DFT results

TASK gives Al1 As3 In2 (space group Cmc2$_{1}$) an orientationally averaged effective hole mass (harmonic average) of 0.232 m₀.
MACE-MPA-0 (machine-learned potential) predicts that Au2 In1 Mg4 (space group R$\bar{3}$m) (remark: without LO-TO splitting) has a highest-frequency Γ mode without LO–TO splitting of 253 cm⁻¹.
vdW-DF-cx predicts that Bi substituting for Ca in SrCa2As2 (space group P-3m1) (1 in 12) (remark: doubtful: the moment doesn't fit the electron count, so bands are partly filled on this k-mesh) has a total magnetization of the cell of 0.562 μ_B and a maximum spin magnetic moment on a single atom of 0.153 μ_B.
DFT (LDA) predicts that a sheet of MgBi2Te4 (space group R-3m) (1 layer) has an orientationally averaged effective hole mass (harmonic average) of 0.427 m₀.
r2SCAN+D4 predicts that ordered Sb$_{2}$Se$_{2}$Te$_{0.5}$S$_{0.5}$ (space group C2/m) (remark: doubtful: it includes the strain energy of another functional's geometry) has a formation energy from the elements of -0.22 eV per atom.
hybrid DFT (HSE06) predicts that a neutral Se vacancy defect (site 2 of 3) in Cd5 Hg1 Se3 Te3 (space group P3m1) (36-atom supercell) has a calculated largest eigenvalue gap in the neighborhood of the Fermi level of 0.686 eV and a calculated energy gap between occupied and unoccupied states of 0.686 eV.
DFT (r2SCAN) predicts that Sn incorporated on the In sublattice in Al1 In1 La1 (space group P31m) (substituted fraction x = 1/9) has an energy of substitution of -0.13 eV.
PET-OMat-S (machine-learned potential) gives Hf2 Pd1 Sb1 Ti4 (space group Pm) an average volume per atom of 18.3 Å³/atom.
DFT (r2SCAN) gives S incorporated on the N sublattice (next to 6 Ti) in Hf1 N3 Ti2 (space group P4/nmm) (substituted fraction x = 1/24) a density of states N(E) averaged over approximately E$_{F}$ ± 0.4 eV of 0.383 states/eV per atom.
HSE03+SOC predicts that the (010) facet of Mo1 Nb1 P3 Ta1 (space group Cm) (9.8 Å thick layer) (remark: doubtful: it includes the strain energy of another functional's geometry) has a surface formation energy of 2.64 J/m^2.
hybrid DFT (HSE06) gives I incorporated on the Se sublattice (site 3 of 3) in ordered Mg$_{0.375}$Zn$_{0.625}$S$_{0.625}$Se$_{0.375}$ (space group P3m1) (substituted fraction x = 1/12) a calculated largest eigenvalue gap in the neighborhood of the Fermi level of 2.354 eV and a calculated energy gap between occupied and unoccupied states of 0.000 eV.
MACE-MPA-0 (machine-learned potential) predicts that Gd incorporated on the Sr sublattice in tetragonal SrTiO$_{3}$ (substituted fraction x = 1/8) has an energy of substitution of -0.85 eV.
DFT (LDA) predicts that a neutral In vacancy defect (site 1 of 2) in In3 Sn1 (space group P4/mmm) (32-atom supercell) (remark: doubtful) has a density of states N(E) averaged over approximately E$_{F}$ ± 0.4 eV of 0.469 states/eV per atom.
DFT-PBEsol gives the (100) facet of La2 Ru1 Zn4 (space group P4/nmm) (7.1 Å thick layer) a density of states N(E) averaged over approximately E$_{F}$ ± 0.2 eV of 0.558 states/eV per atom.
DFT (r2SCAN) gives Ru1 Sb1 Zr1 (space group F$\bar{4}$3m) a density of states N(E) averaged over approximately E$_{F}$ ± 0.4 eV of 1.076 states/eV per atom.
DFT (LDA) predicts that the (100) facet of Al1 N1 Ni1 Sc1 (space group P4/nmm) (9.9 Å thick layer) has a density of states N(E) averaged over approximately E$_{F}$ ± 0.2 eV of 0.510 states/eV per atom.